| crystal | space group | theory | shortest distance between two atoms [Å] |
|---|---|---|---|
| Cs2Po5 | C2/m | r2SCAN | 3.079 |
| magnesium nickel oxide (Mg4NiO5) | C2/m | r2SCAN | 2.079 |
| YCuSTe | P2_1/c | HSE06 | 2.298 |
| intermetallic PtCuAl4 | C2/m | r2SCAN | 2.500 |
| intermetallic PdAuCu3 | C2/c | r2SCAN | 2.559 |
| CSi7 | C2/m | r2SCAN | 1.835 |
| lanthanum indium oxide | P2_1/m | HSE06 | 2.053 |
| thallium gold iodide (TlAuI6) | C2/m | r2SCAN | 2.578 |
| gallium aluminum arsenide (Ga2Al3As5) | Cm | HSE06 | 2.458 |
| Ag2CdSiS3Se | Cm | HSE06 | 2.135 |
| potassium sodium zinc oxide (KNaZnO2) | C2/c | HSE06 | 1.973 |
| copper indium antimonide (CuIn2Sb2) | P2_1/c | r2SCAN | 2.638 |
| TaW3Si8 | C2/m | r2SCAN | 2.613 |
| rhodium diarsenide | P2_1/c | PBEsol | 2.419 |
| pyroxene CaZnGe2O6 | - | HSE06 | 1.713 |
| La2NiAgZn | P21/m | r2SCAN | 2.480 |